{"formula": "SnGe2S5", "sg": "P41212", "xc": "r2SCAN+rVV10", "weighted surface energy of the Wulff shape [J/m2]": 0.28, "fractional area of the dominant set of symmetry-equivalent faces on the Wulff polyhedron [%]": 90, "flatness of the crystal's equilibrium form": 1.2, "elongation of the equilibrium morphology": 1, "sphericity of the equilibrium crystal shape": 0.87, "formation energy of a 5 nm nanoparticle [eV per atom]": -0.348}
{"formula": "CdSnAs2", "sg": "R3m", "xc": "r2SCAN+rVV10", "weighted surface energy of the Wulff shape [J/m2]": 0.55, "flatness of the crystal's equilibrium form": 1.18, "elongation of the equilibrium morphology": 1, "sphericity of the equilibrium crystal shape": 0.92, "formation energy of a 5 nm nanoparticle [eV per atom]": 0.014}